First-principles data

- trigonal SnSi$_{5}$ (space group P3m1, trigonal), (11-20)-oriented surface, slab thickness 8.0 Å, H-passivated: DFT (PBE) theoretical energy band gap 1.20 eV
- rhombohedral SnPb$_{4}$Se$_{4}$Te (space group R3m, rhombohedral), (11-20)-oriented surface, slab thickness = 8.7 Å: DFT (PBEsol) ⟨d$_{NN}$⟩ 2.848 angstrom, film thickness t from the outermost nuclear positions 6.855 angstrom, separation of the closest pair of atoms 2.755 angstrom
- hexagonal NiCeAs (space group P6$_{3}$/mmc, hexagonal): DFT (PBE) largest on-site spin moment 0.631 Bohr magnetons
- trigonal ordered Ta$_{0.5}$Nb$_{1.5}$C (space group P3m1, trigonal), $\mathrm{O_{C}}$ (next to 3 Nb and 3 Ta), 1/8 substitution: DFT-LDA theoretical energy separation between the highest filled and lowest empty states 0.000 eV
- Pb4TeS3 (space group Pm-3m): MACE-MPA-0 (machine-learned potential) average volume per atom 29.6 Å³ per atom
- monoclinic WTeS (space group C2/m, monoclinic), sheet, N = 2 layers: HSE06@PBE E$_{vac}$ − E$_{CBM}$ 3.44 eV
- ilmenite-type NiMnO$_{3}$, (0001)-oriented surface, slab thickness = 9.1 Å: DFT (PBE) (remark: not the ground state; doubtful) E$_{vac}$ − E$_{CBM}$ 4.52 eV
- hexagonal ordered Ta$_{0.5}$Nb$_{0.5}$C (space group P-6m2, hexagonal), (11-20)-oriented surface, slab thickness = 11.0 Å: r2SCAN meta-GGA (remark: doubtful: it includes the strain energy of another functional's geometry) surface formation energy 2.40 J m⁻²
- MAX-phase GaMo$_{2}$C, $\mathrm{Va_{Ga}}^{0}$, 32-atom supercell, elemental reference states: DFT-LDA (remark: doubtful: it includes the strain energy of another functional's geometry) E$_{form}$ 2.42 eV
- monoclinic BiAgO$_{2}$ (space group C2/m, monoclinic), (010)-oriented surface, slab thickness = 5.3 Å: HSE06 hybrid DFT theoretical energy band gap 2.18 eV
- GeSiN2O, (100) film, about 10 Å thick (on the ordered crystal's own axes), with P for the outermost N: DFT (PBEsol) E$_{vac}$ − E$_{CBM}$ 3.81 eV
- AlSb2BiTe5 (space group P3m1), neutral Te-on-Bi antisite, 36-atom cell, from the pure elements: rev-vdW-DF2 E$_{form}$ 0.50 eV
- MgO, (110) film, about 8 Å thick, with Cu for the outermost Mg: DFT-LDA average DOS within approximately ±0.2 eV of the Fermi level 0.476 states/eV per atom
- monoclinic ordered ZrSe$_{1.5}$S$_{0.5}$ (space group Cm, monoclinic), sheet, 1 monolayer: PET-OMAD-S+D3(BJ) (machine-learned potential) cleaving energy 0.73 J m⁻²
- monoclinic TaP$_{4}$ (space group C2/c, monoclinic), (001)-oriented surface, slab thickness = 8.3 Å: DFT (PBEsol) work function φ 4.96 eV
- 15R-ZnS, (11-20)-oriented surface, slab thickness = 3.8 Å: r2SCAN meta-GGA IP 6.37 eV [experimental value: ZnS (phase not stated): ionisation energy = 7.5 eV]
- Tl3VSe2S2 (space group Fmm2): DFT (PBEsol) avg. NN distance (S) 2.136 angstrom
- CoTe$_{2}$, (010) film, thickness of about 9 Å, with substitution of the outermost Te by S: DFT (PBE) average DOS within approximately ±0.2 eV of the Fermi level 0.821 states/eV per atom
- trigonal WNbS$_{2}$Se$_{2}$ (space group P3m1, trigonal): PBE+D3(BJ) a 3.285 angstrom, length of lattice vector c 12.34 angstrom
- rhombohedral CoRh (space group R-3m, rhombohedral): DFT (PBEsol) average DOS within approximately ±0.2 eV of the Fermi level 1.516 states/eV per atom, Fermi-surface average of v$_{F}$ 3.566 10⁵ m/s, electron spin polarization in an energy window around E$_{F}$ -16.05 %, largest on-site spin moment 1.733 Bohr magnetons
- orthorhombic GaIn$_{2}$P$_{3}$ (space group Imm2, orthorhombic), (100)-oriented surface, slab thickness = 6.0 Å: DFT-LDA surface formation energy 0.88 J m⁻²
- NaCl: PET-OMat-S (machine-learned potential) aggregate compressional wave velocity V$_{P}$ 4.532 km s⁻¹, transverse acoustic velocity v$_{T}$ in polycrystalline form 2.647 km s⁻¹, Debye temperature (elastic) 307.0 K [experimental value: longitudinal speed of sound = 4.6 km/s (halite), transverse speed of sound = 2.5 km/s (halite), Debye temperature = 320 K (near absolute zero)]
- trigonal VRuCN (space group P3m1, trigonal), $\mathrm{Sb_{V}}$ (next to 6 N), 1/8 substitution: PET-OMAD-S (machine-learned potential) substitution energy 7.25 eV
- monoclinic TiHf$_{2}$S$_{3}$Se$_{3}$ (space group Cm, monoclinic): rev-vdW-DF2 average volume per atom 22.4 Å³ per atom